Task: estimate the r2SCAN result for Ti2PbO6 [P-31m].
Answer: net magnetic moment μ 0.0 Bohr magnetons per atom

Q: What does r2SCAN give for Ca2PdCu [P21/m]?
A: The r2SCAN plasma frequency is 4.29 eV, the r2SCAN resistivity of a square wire of width 8 nm at room temperature is 15.0 μΩ cm, the phonon-limited electrical resistivity at 77 K from the Ziman formula is 1.70 μΩ cm, the Drude mean free time of electrons at room temperature from the r2SCAN functional is 29.2 fs, the r2SCAN phonon-limited TCR at room temperature is 0.351 % per K and the resistivity anisotropy ρ_max/ρ_min (r2SCAN) is 2.78.

Q: What does PBEsol give for TaInCa2O6 [P21/c]?
A: The mass per unit volume is 6.33 g/cm^3 and the energy relative to competing phases is -5 meV per atom.

Q: What does HSE06+D3 give for B2AsP [I-42d]?
A: The theoretical direct band gap is 2.01 eV, the mass per unit volume is 4.35 g/cm^3 and the energy relative to competing phases is 3 meV per atom.

Task: estimate the r2SCAN result for GdLiSb2 [P4/nmm].
Answer: volume per atom 25 Å³ per atom

Task: estimate the derived from AMSET without the carriers' screening of phonons (r²SCAN's bands fitted to HSE06's, with spin-orbit coupling), and from the phonons' Boltzmann equation (r²SCAN) result for ZnBiO3 [R3].
Answer: peak n-type ZT at 900 K with the lattice thermal conductivity scaled from 300 K 0.262

Task: estimate the r²SCAN's bands fitted to HSE06's (with spin-orbit coupling) result for ZrSnO3 [R-3].
Answer: E_CBM − E_VBM of the bands used (HSE06+SOC) 3.14 eV

Task: estimate the scattering in proportion to the density of states in r²SCAN with spin-orbit coupling result for SnK [I41/acd] (temperature: 600, doping: 19).
Answer: S (ne = 10¹⁹ cm⁻³, T = 600 K, τ⁻¹ ∝ DOS) -392 μV/K and Seebeck coefficient at 600 K and a hole concentration of 10¹⁹ cm⁻³ (scattering rate proportional to the DOS) 260 μV/K

Q: What does HSE06 give for Zn2Na2Si2O7 [Ama2]?
A: The theoretical bandgap energy is 5.3 eV.

Task: estimate the r2SCAN result for Sc4AsS3 [I4/mmm].
Answer: volume per atom 18 Å³ per atom

Task: estimate the r²SCAN+rVV10 result for InNbHf2 [P4/mmm].
Answer: plasma frequency anisotropy ωp,mid/ωp,max along the principal axes 1, solar-weighted absorptance of a planar surface 46 %, visible light transmission (VLT) at 10 nm film thickness 27 %, localized surface plasmon resonance quality factor −ε1/ε2 at 633 nm 0.00, R(633 nm) 48 % and polarization-dependent reflectance difference (633 nm) 9 points

Task: estimate the r²SCAN+rVV10 result for Ho2O2S (holmium oxysulfide) [P-3m1].
Answer: volume per atom 16 Å³ per atom